Computed values

r2SCAN meta-GGA predicts that the (103) face of AlRuTm2 [P4/mmm, no. 123] has a surface energy of 1.50 J/m2.